HSE run on monoclinic Ga2O3, Au-for-Ga substitution (Au_{Ga}), charge -1, spin 1/2, on the Ga site with 6 O at a mean 2.00 Å, about C1 symmetry, nucleus: Au with 5 O at 2.09 to 2.42 Å, part of the defect and with the most spin (remark: transition-metal guests' couplings missed their lab check; the orbital term is left out, and may be large) finished: principal ¹⁹⁷Au hyperfine value (smallest in size) = -160 MHz, principal ¹⁹⁷Au hyperfine value (middle in size) = -170 MHz, principal ¹⁹⁷Au hyperfine value (largest in size) = -245 MHz, core-polarization part of the isotropic ¹⁹⁷Au hyperfine coupling = -105 MHz